First-principles data

| compound | system | theory | strain energy per atom [meV atom⁻¹] | uniaxial stress (tension positive) [GPa] |
|---|---|---|---|---|
| wurtzite SiC | -1.5% [0001] uniaxial strain | vdW-DF2 | 3.871 | -7.418 |